Within r²SCAN-D4/SMD//B3LYP-D4 with 12 explicit outer waters, the reaction [Ge(OH)₆]²⁻ + C₃H₄O₄ ⇌ [Ge(C₃H₂O₄)(OH)₄]²⁻ + 2 H₂O in aqueous solution (ligand, in any protonation state: malonate) (remark: not checked against measurements, and ωB97M-V/SMD's mean absolute error on binding constants is 1.8 log units; a species often fell apart among outer waters) is found to have a log K at 25 °C of 8.6.